DFT results

| Compound | Case | Method | Remark | Quadrupole coupling constant of ⁶⁷Zn [MHz] | Asymmetry parameter η |
|---|---|---|---|---|---|
| OZn | substitutional C on the O site, charge +1, spin 3/2, about C3v symmetry, nucleus: Zn with 4 O at 1.96 to 1.99 Å, 3.81 Å from the atom with the most spin, mean of 6 alike | HSE06 | this charge is never the stable one; the sign means little, as η is near 1 | 4.00 | 0.99 |